Simulation summary

Cs2ThI2Br4 (space group I4/mmm) | PBEsol | volume: 41.4 Å³ per atom
Mg2SeS (space group P4/mmm) | GW (G₀W₀@PBE) | calculated band gap: 3.35 eV
Hf3TiNb2CoSb2 (space group Amm2) | MACE-MPA-0 (machine-learned potential) | bulk modulus: 151 GPa
Ga2Al3N5 (space group R3m), neutral vacant nitrogen site (site 3 of 5), 40 atoms per supercell | r2SCAN (remark: doubtful) | net spin moment of the cell: 0.125 μB | largest spin moment on one atom: 0.008 μB
Sr2AuN (space group P21/m), (110) facet, 8.9 Å thick film | r2SCAN | ionization potential: 2.14 eV
Ba2TiO4 (space group P21/c), barium-site strontium (6-fold site), sublattice concentration 1/8 | r2SCAN | substitution energy: 0.10 eV
TaCo6Al5 (space group Cmmm), neutral vacant cobalt site (8-fold site), 36 atoms per supercell | GAM | density of states within about 0.4 eV of the Fermi level: 0.546 states/eV per atom | spin polarisation near the Fermi level: 15.79 % | net spin moment of the cell: 5.083 μB | largest spin moment on one atom: 0.640 μB
Y4Zr2As5P (space group Cm) | PBEsol | density of states within about 0.4 eV of the Fermi level: 0.301 states/eV per atom
TaSi2 (space group P3212), tantalum-site potassium, sublattice concentration 1/9 | HSE06 | substitution energy: 7.36 eV
TiTaMo2 (space group P4/mmm), tantalum-site vanadium, sublattice concentration 1/8 | PET-MAD-S 1.6 (machine-learned potential) | substitution energy: 0.27 eV
AuAg2 (space group Immm), (100) surface, 7.1 Å film | PBEsol | work function: 4.57 eV
NiPdSi2 (space group P4mm) | r2SCAN+rVV10 | density of states within about 0.4 eV of the Fermi level: 0.275 states/eV per atom | energy of mixing from NiSi and PdSi in the Pmmn structure: 50.89 meV/atom
NiAlGe (space group F-43m) | HSE06 | calculated band gap: 0.00 eV
SrPdZnSn2 (space group P4/nmm), (100) facet, 6.8 Å thick film | r2SCAN+D3(BJ) | surface energy: 1.04 J/m²
CoPtGe4 (space group R-3m), (11-20) facet, 4.1 Å thick film | HSE06 (remark: doubtful: it includes the strain energy of another functional's geometry) | surface energy: 1.08 J/m²
NbNi2Sn (space group Fm-3m), (110) facet, 8.7 Å thick film | HSE06 | work function: 4.58 eV
Ti3Sn (space group Pm-3m), Ta substituting for Sn, 1 in 8 | HISS | density of states within about 0.4 eV of the Fermi level: 0.777 states/eV per atom
La4CoTe2 (space group I4/mmm), (100) surface, 9.7 Å film | HSE06 | calculated band gap: 0.00 eV
Ba3SeO6 (space group R-3), neutral vacant barium site (9-fold site), 30-atom supercell, referenced to the pure elements | PBEsol | formation energy: 8.12 eV
Be2Zn3Se5 (space group R3m), neutral beryllium-on-zinc antisite (site 2 of 3), 40-atom supercell, referenced to the pure elements | HSE06 | formation energy: -0.14 eV
RuPt (space group P4/nmm), platinum-site aluminum, sublattice concentration 1/16 | MACE-MPA-0 (machine-learned potential) | substitution energy: -1.62 eV
Li3AlGa2O6 (space group Cm) | HSE12 | calculated band gap: 3.32 eV
CaPtAs (space group P-6m2) | AM05 (remark: doubtful) | density of states within about 0.4 eV of the Fermi level: 0.419 states/eV per atom
Hg7ZnSe3Te5 (space group Cm), neutral vacant mercury site (site 2 of 7), 48-atom supercell, referenced to the pure elements | r2SCAN+SOC (remark: doubtful: it includes the strain energy of another functional's geometry) | formation energy: 1.84 eV
TaNi4P2 (space group P42/mnm), (001) surface, 7.0 Å film | HSE06 (remark: doubtful: it includes the strain energy of another functional's geometry) | surface energy: 2.17 J/m²
YRhAl4Ge2 (space group R-3m), rhodium-site nickel, sublattice concentration 1/4 | r2SCAN | density of states within about 0.4 eV of the Fermi level: 0.238 states/eV per atom
Cs2LaAgI6, (10-10) film, about 7 Å thick, with Br for the outermost I | HSEsol | calculated band gap: 3.83 eV
Pt8PdAl2 (space group C2/m) | r2SCAN | density of states within about 0.4 eV of the Fermi level: 0.665 states/eV per atom
Sr3Au2Ge2 (space group C2/m), (001) facet, 7.2 Å thick film | PBEsol | surface energy: 0.84 J/m²
Mg2Cu3Zn (space group P63/mmc) | HISS | density of states within about 0.4 eV of the Fermi level: 0.283 states/eV per atom
Y2Co12P7 (space group P-6), phosphorus-site arsenic (site 1 of 3), sublattice concentration 1/14 | PET-OMat-S (machine-learned potential) | substitution energy: 0.89 eV
CaMg4Pd2 (space group P42/mnm) | HSE06 | density of states within about 0.4 eV of the Fermi level: 0.368 states/eV per atom